DFT results

Calculations on an O atom (bonded to 2 In and 1 Ga; 3.13 Å from the defect) at an O vacancy (charge 0; the missing O was bonded to 2 In and 1 Ga; nearest metals Ga at 1.7 Å, In at 2.0 Å, In at 2.5 Å, Zn at 2.9 Å and In at 3.0 Å) in InGaZnO<sub>4</sub> quenched into the amorphous state at 270 K ps⁻¹ with r²SCAN (remark: not checked against measurements; a learned potential made the glass; with the core hole its sign may differ) yield an initial-state O 1s binding-energy shift (relative to its element's mean in the defect-free film) of 0.07 eV and an initial-state O 1s binding-energy shift (relative to the same atom without the defect) of -0.08 eV.